Calculated properties

formula; symmetry; theory; Heyd–Scuseria–Ernzerhof (HSE06) bulk modulus B [GPa]; HSE06 shear modulus G [GPa]; Young's modulus calculated with HSE06 [GPa]
NaMgAlIrO₆; C2; HSE06; 64; 35; 89
GaVO3; R3c; HSE06; 229; 72; 195
La₂Th₂Pu; R3̄m; HSE06; 34; 28; 66
ordered NbAs₀.₅P₀.₅; Pmn2₁; HSE06; 154; 79; 202